Calculated properties

formula	case	theory	remark	result
α-cristobalite SiO2(101) with 4.9 Q³ silanols per nm²	bis(ethylbenzene)molybdenum adsorbed, simulation cell cross-section 1.63 nm²	transition-state theory on HSE06-D3(BJ)//r²SCAN+rVV10	not checked against measurements	Arrhenius desorption activation energy of the intact molecule at 250 °C 0.99 eV; log10 of the rate coefficient for molecular desorption in s⁻¹ at 150 °C 6.2; log10 of the rate coefficient for molecular desorption in s⁻¹ at 250 °C 8.4; log10 of the rate coefficient for molecular desorption in s⁻¹ at 350 °C 9.9; log10 of the rate coefficient for molecular desorption in s⁻¹ at 450 °C 11.0
bare (110) face of tungsten	reaction ZrCp(NMe2)3 → C11H22N3Zr* + H* (by C-H scission; ZrCp(NMe2)3 = (cyclopentadienyl)tris(dimethylamido)zirconium) at a full inhibitor layer of butanethiol (bound by BuSH → C4H9S* + ½ H2; 6.1 per nm²), 1.48 nm² supercell, gas pressure 10 Pa	transition-state theory on optB88-vdW//r²SCAN+rVV10	not checked against measurements; from a constrained structure, not a true saddle; with estimated vibrations	Arrhenius activation energy E_a with the adsorbed state as initial state, T = 250 °C 6.88 eV; decadic logarithm of the rate coefficient in s⁻¹ for reaction out of the adsorbed state at 250 °C -58.3; log10 of the reactive uptake coefficient at 250 °C -71.8
amorphous HfO2 with 6.7 OH per nm²	reaction SiMe3(NEt2) → SiMe3* + NEt2* (with one of the surface's OH pulled off it and onto the Si, so that the unit has no bond to the surface; SiMe3(NEt2) = (diethylamino)trimethylsilane), 1.19 nm² cell	optB88-vdW//r²SCAN+rVV10	not checked against measurements; a product has no bond to the surface, and might desorb; one patch of a glass that a learned potential made	energy of the adsorbed products relative to the separated reactants -0.68 eV
bare TiN(100) surface	bis(ethylcyclopentadienyl)ruthenium adsorbed on a full inhibitor layer of butanoic acid (bound by nPrCOOH → C4H7O2* + ½ H2; 5.6 per nm²), less one molecule per cell,, 1.78 nm² supercell, gas pressure 10 Pa	transition-state theory on r²SCAN+rVV10	not checked against measurements; with estimated vibrations	common logarithm of the fraction of sites occupied by the intact molecule at equilibrium at 250 °C, disregarding reactions -7.9
bare (0001) face of ruthenium	reaction Ru(tmm)(CO)3 → Ru(tmm)(CO)2* + CO* (Ru(tmm)(CO)3 = tricarbonyl(trimethylenemethane)ruthenium) at a full inhibitor layer of phenol (bound by phenol → C6H5O* + ½ H2; 2.5 per nm²), 1.57 nm² supercell, gas pressure 10 Pa	transition-state theory on r²SCAN+rVV10	not checked against measurements; from a constrained structure, not a true saddle; the inhibitors move aside, over an unknown barrier; the top may be a constrained point on the way into the layer; with estimated vibrations	Arrhenius activation energy E_a with the adsorbed state as initial state, T = 250 °C 1.50 eV; log₁₀ of the Arrhenius prefactor for the surface reaction starting from the adsorbed state, in s⁻¹, at 250 °C 12.1; decadic logarithm of the rate coefficient in s⁻¹ for reaction out of the adsorbed state at 250 °C -2.4; log10 of the backward rate constant (s⁻¹) at 250 °C -0.8; log10 of the site-normalised forward rate (s⁻¹) at 250 °C, reverse step neglected -10.8